Computed values

At the DFT (r2SCAN) level, Nb2W2AlC3 [P63/mmc, hexagonal] shows a bulk elastic modulus of 252 GPa.
According to DFT (r2SCAN), K2SrV4O12 [P4/nbm] has a bulk elastic modulus of 44 GPa.
According to DFT (LDA), Th2AsI2 [R-3m, rhombohedral] has a bulk elastic modulus of 31 GPa.
According to DFT (r2SCAN), K2BiTi2NbO9 [Pmm2, orthorhombic] has a bulk elastic modulus of 92 GPa.
According to DFT-PBEsol, Ba2CeTiO6 [Fm-3m, cubic] has a bulk elastic modulus of 148 GPa.
According to DFT-PBEsol, Ti3Se4 [P63/m] has a bulk elastic modulus of 68 GPa.
At the r²SCAN+rVV10 level, AgInSe2 [R3m, rhombohedral] shows a bulk elastic modulus of 63 GPa. In the lab, AgInSe2 (chalcopyrite, I-42d) shows a bulk modulus of 42 GPa.
At the r²SCAN+rVV10 level, kyawthuite (BiSbO4) shows a bulk elastic modulus of 111 GPa.
At the DFT (r2SCAN) level, GdTaON2 [Pna21, orthorhombic] shows a bulk elastic modulus of 213 GPa.
According to DFT (r2SCAN), Ba2HfTaO6 [Fm-3m, cubic] has a bulk elastic modulus of 183 GPa.
At the r²SCAN+rVV10 level, Al2V2S5 [R3m, rhombohedral] shows a bulk elastic modulus of 47 GPa.
According to DFT (r2SCAN), Al2Zr2GeO6(BO3)2 [C2, monoclinic] has a bulk elastic modulus of 218 GPa.
At the DFT (r2SCAN) level, Ra3TeO6 [P21/c, monoclinic] shows a bulk elastic modulus of 83 GPa.
At the DFT (r2SCAN) level, BeGa2GeN4 [Pmn21, orthorhombic] shows a bulk elastic modulus of 200 GPa.
At the DFT (r2SCAN) level, Zn7O6S [P21, monoclinic] shows a bulk elastic modulus of 134 GPa.
At the r²SCAN+U+rVV10 level, CuTeCl5 [P4/n, tetragonal] shows a bulk elastic modulus of 16 GPa.
According to r²SCAN+U, PbY4Ni3O14 [R-3m, rhombohedral] has a bulk elastic modulus of 193 GPa.
At the r²SCAN+U level, CaCuPt2O6 [Cmmm, orthorhombic] shows a bulk elastic modulus of 196 GPa.
At the DFT (r2SCAN) level, Zr3TaN4 [R-3m, rhombohedral] shows a bulk elastic modulus of 283 GPa.
According to r²SCAN+rVV10, Co2Ge3Te3 [R-3, rhombohedral] has a bulk elastic modulus of 95 GPa.
According to r²SCAN+U, Mg6MnO8 [Fm-3m] has a bulk elastic modulus of 152 GPa.
At the DFT (r2SCAN) level, Mg3SnN [Pm-3m, cubic] shows a bulk elastic modulus of 81 GPa.
At the DFT (r2SCAN) level, Ta3W2B12 [R-3m, rhombohedral] shows a bulk elastic modulus of 318 GPa.
At the r²SCAN+U level, AgCu3O2 [R-3m] shows a bulk elastic modulus of 90 GPa.